First-principles data

Crystal; Symmetry; System; Theory; Remark; Computed band gap [eV]
monoclinic Hg3Cd2S2Se3; Cm; biaxially strained by -1.2% in the (100) plane; DFT-PBEsol; -; 0.00
orthorhombic Al4GaAsSb4; Imm2; -; DFT-HSE06; -; 1.32
monoclinic Pd5Re3; P2/m; same cell size and shape as Mn3Pd5; vdW-DF2; -; 0.00
triclinic V2Mg2O7; -; -1% [010] uniaxial strain; HISS; doubtful: the cell isn't fully relaxed; 5.36